Ag1 Al2 Cu1 Se4 (space group I$\bar{4}$2m, #121), Cu-on-Al antisite
functional: HSE
(1-/2-) defect level above the top of the valence band: 0.89 eV
(1-/2-) defect level below the bottom of the conduction band: 0.86 eV

Zn2TaN3 (space group Cmc21), N on Zn's site
functional: r2SCAN with HSE06 band edges
(2-/3-) defect level above the top of the valence band: 3.35 eV
(2-/3-) defect level below the bottom of the conduction band: 0.14 eV